Formula, Symmetry, Case, Functional, ΔH_f [eV/atom], experimental value
triclinic Sn3AuPtSb3, No. 2, -, DFT (r2SCAN), -0.24, -
Tl2Sb2S, R-3m, -, r2SCAN+rVV10, -0.22, -
RbCr3TeO8, C2/m, -, r2SCAN+U, -1.97, -
orthorhombic RuUSi, No. 62, -, DFT (r2SCAN), -0.60, -
orthorhombic Mn2TlOF5, No. 23, -, r2SCAN+U, -2.40, -
monoclinic BaC2O5, No. 15, -, DFT (r2SCAN), -1.97, -
MnAlSi, Fdd2, no spin, DFT (r2SCAN), -0.23, -
orthorhombic Au2LiAs, No. 67, -, DFT (r2SCAN), -0.30, -
tetragonal BePtC2N2, No. 131, -, DFT (r2SCAN), -0.13, -
monoclinic ZnBaP2O7, No. 5, -, DFT (r2SCAN), -2.55, -
CaSO3, Pnma, -, DFT (PBE), -2.10, CaSO3 (phase not stated): formation enthalpy = -1159.4 kJ/mol (298 K)
WOCl2, C2/c, -, r2SCAN+U, -1.36, WOCl2 (phase not stated): formation enthalpy = -648 kJ/mol (298 K)
KCuF4, P21/c, -, DFT (r2SCAN), -2.20, -
monoclinic TiCr2O6, No. 15, -, DFT (PBE), -2.22, -
cubic Sc2CuSe4, No. 227, -, r2SCAN+rVV10, -1.41, -
tetragonal NbSc2YN4, No. 139, -, DFT (r2SCAN), -1.83, -